Calculated properties

Q: What does r2SCAN+rVV10 give for a (102)-oriented surface of CuBe2GaSe4 (space group I-4, #82)?
A: The E_surf is 0.64 J m-2.

Task: estimate the r²SCAN result for the (11-20) surface of Ca3NiMnO6 (space group R-3c).
Answer: E_surf 1.22 J m-2

Q: What does r²SCAN give for a (310)-oriented surface of NaNi4H8 (space group I-4m2, #119) (ISPIN = 1) (remark: perhaps lowered by a distortion)?
A: The E_surf is 0.58 J m-2.

Q: What does r²SCAN give for the (110) surface of Ta3Be2 (space group P4/mbm)?
A: The E_surf is 2.97 J m-2.

Q: What does r2SCAN+rVV10 give for the (001) surface of TiSe3 (space group P21/m)?
A: The E_surf is 0.18 J m-2.

Q: What does r2SCAN+rVV10 give for a (110)-oriented surface of AgZn2InS4 (space group I-4, #82)?
A: The E_surf is 0.95 J m-2.

Task: estimate the r2SCAN+rVV10 result for a (0001)-oriented surface of SrZn2P2 (space group P-3m1, #164).
Answer: E_surf 0.74 J m-2

Q: What does r²SCAN give for a (110)-oriented surface of YPb3 (space group Pm-3m, #221)?
A: The E_surf is 0.46 J m-2.